Calculated properties

At the G₀W₀@r2SCAN level, LiBaSb [P63/mmc] shows a theoretical band gap by G0W0 to which the spectrum is moved of 1.64 eV and a theoretical band gap by G0W0 of 1.64 eV.
According to r2SCAN+rVV10, CaGa2As2 [P63/mmc, No. 194] has a mean electron mass of 0.25 m_e.
At the r2SCAN meta-GGA level, NiAuSn2 [P-3m1, No. 164] shows a density of 10.48 g/cm³, an energy above competing phases of -27 meV/atom, a cohesive energy of 3.85 eV/atom and a states at Fermi level of 0.47 per eV per atom.
According to phonons alone in PBEsol, at 300 K, Ca2Pd2H [P4/mmm, No. 123] has a mean free path of electrons at 300 K of 14.0 nm.
At the the Bethe-Salpeter equation (on r2SCAN's bands) level, K2MgCl4 [I4/mmm, No. 139] shows a binding energy of the lowest singlet exciton by the Bethe-Salpeter equation of 1.119 eV, a height of the first bright exciton above the lowest singlet of 0.000 meV, a total oscillator strength of the first bright exciton of 5.81 per nm³, a best-polarised oscillator strength of the first bright exciton of 8.7 per nm³ and a height of the lowest singlet exciton above the lowest triplet of 182.1 meV.
At the the Bethe-Salpeter equation (on r2SCAN's bands, from G0W0's gap) level, cristobalite-type BPO4 (gap: G0W0) shows a theoretical photon energy of the first bright exciton (counted from G0W0's gap) of 10.81 eV.
According to GGA-PBEsol, SrSn2 [P63/mmc, No. 194] has a logarithmic mean energy of the phonons that couple of 4.5 meV, a London penetration depth without defects of 90 nm, a coherence length without defects of 870 nm and a product of λ and the phonons' mean square energy of 38 meV².
At the r2SCAN+rVV10 level, YTiSi [P4/nmm, No. 129] shows a volume of 20.5 Å³/atom.
According to HSE06 hybrid DFT, AlICl4 [C2, No. 5] has a theoretical band gap of 3.00 eV.
At the r2SCAN+rVV10 level, K2Te [Fm-3m] shows a share of the heat-carrying phonons' scattering that is by four-phonon collisions at 300 K by the Boltzmann equation in r2SCAN of 13 % and a lattice thermal conductivity in its best direction at 300 K by the Boltzmann equation in r2SCAN of 2.88 W/(m K).
According to r2SCAN+rVV10, from the Fermi surface, Y3Ge3H2 [Cmcm, No. 63] has a mean plasma frequency of 2.56 eV.
At the r2SCAN+rVV10 level, LiInBr4 [I-4, No. 82] shows an energy of formation of -1.21 eV/atom.
According to HSE06 hybrid DFT, WO3 [P4/nmm] has a theoretical band gap of 1.74 eV. Experimentally, WO3 (phase not stated) has a band gap of 2.7 eV (indirect, approximate).
According to r2SCAN meta-GGA, chalcopyrite AgGaS2 [I-42d] (temperature: 300) has a share of the heat-carrying phonons' scattering that is by four-phonon collisions at 300 K by the Boltzmann equation in r2SCAN of 31 % and a free path beyond which half of the heat is carried at 300 K by the Boltzmann equation in r2SCAN of 15.1 nm.
At the r2SCAN meta-GGA level, AcTc4Si2 [Cmmm] shows a density of 8.96 g/cm³, an energy above competing phases of -68 meV/atom, a cohesive energy of 5.90 eV/atom and a states at Fermi level of 0.73 per eV per atom.
At the r2SCAN meta-GGA level, Ag44O15 [P2/m, No. 10] shows a density of 9.24 g/cm³, an energy above competing phases of 7 meV/atom, a cohesive energy of 2.98 eV/atom and a states at Fermi level of 0.15 per eV per atom.